Calculated properties

Q: What does r²SCAN give for Sb on Zn's site in ZnTe (F-43m) (charge +1)?
A: The on-site force constant of Sb (in any direction) is 6.5 eV/Å².

Task: estimate the r²SCAN result for Sb on Se's site in zinc-blende ZnSe (F-43m) (charge -1).
Answer: on-site force constant of Sb (in any direction) 12.1 eV/Å²